| compound | system | theory | remark | shortest bond length O-Ga [Å] | longest bond length O-Ga [Å] | bond length O-Al (to the adsorbate) [Å] |
|---|---|---|---|---|---|---|
| bare β-Ga2O3(010) | surface O atom (bonded to 2 Ga, and to Al of the adsorbate; 0.4 Å above the adsorbate-free surface's top heavy atom) beside reacted AlMe2Cl (split into CH3AlCl (on Ga and O) and CH3 (on Ga)), coverage 0.73 per nm² | r2SCAN+rVV10 | the surface is metastable, as it has a lower form; other products may be lower | 1.88 | 1.91 | 1.82 |